DFT results

Q: What does r2SCAN give for H at the (11$\bar{2}$2)[1$\bar{1}$00] symmetric tilt grain boundary in hcp Ru (interstitial occupancy, solute areal density of 4.23×10¹⁴ cm⁻²)?
A: The shortest H-Ru distance is 1.90 Å, the Bader charge of the H solute is -0.19 e and the expansion normal to the boundary, relative to the clean one is 0.05 Å.